Calculated properties

Calculations on Co5Al2In in I4/mmm with MACE-MPA-0 (machine-learned potential) (remark: doubtful: the cell and its end members may not have kept one structure) yield an excess enthalpy over a mechanical mixture of Im-3m Co5Al3 and Im-3m Co5In3 of 62.16 meV per atom.